BaDyCo$_{4}$O$_{7}$ (Cmc2$_{1}$) by r2SCAN+U -> conduction-band effective mass along a 8.3 m_e, m$_{e}$* along c 14 m_e
Yb(HF)(BF$_{4}$)$_{2}$F (P2$_{1}$/m) by r2SCAN -> effective electron mass in the b direction 23 m_e
KBa$_{2}$Nb$_{3}$O$_{10}$ (P4/mmm) by r2SCAN -> m$_{n}$* parallel to the (001) plane 0.30 m_e
Ba$_{3}$Ga$_{2}$As$_{4}$ (C2/c) by r2SCAN+rVV10 -> effective electron mass in the b direction 0.29 m_e, effective electron mass along c* 0.45 m_e, conduction-band effective mass along a 2.1 m_e
CaY$_{2}$HfO$_{6}$ (R3) by r2SCAN -> m$_{n}$* parallel to the (001) plane 0.68 m_e, m$_{e}$* along c 0.51 m_e
LiCaAlH6 (P-31c) by r2SCAN -> m$_{n}$* parallel to the (001) plane 0.94 m_e, m$_{e}$* along c 0.29 m_e
CdTiTeO$_{6}$ (P$\bar{3}$1c) by r2SCAN -> m$_{n}$* parallel to the (001) plane 0.63 m_e, m$_{e}$* along c 7.9 m_e
C$_{10}$H$_{11}$N$_{3}$O$_{3}$ (P$\bar{1}$) by r2SCAN+rVV10 -> conduction-band effective mass along a 4.5 m_e, effective electron mass at 2° to the b* axis 6.5 m_e, electron mass 4° off the ab-plane normal 25 m_e